DFT results

| crystal | symmetry | case | functional | result |
|---|---|---|---|---|
| antiperovskite lithium oxide bromide | - | - | DFT (r2SCAN) | calculated smallest direct gap 5.095 eV |
| rhombohedral Zn2Cd2MgO5 | R3m | (10-10) in-plane biaxial strain of +2%, no out-of-plane cell relaxation | HISS | calculated smallest direct gap 2.562 eV; energy relative to the unstrained cell 9.823 meV/atom; mean in-plane stress, positive in tension 5.679 GPa |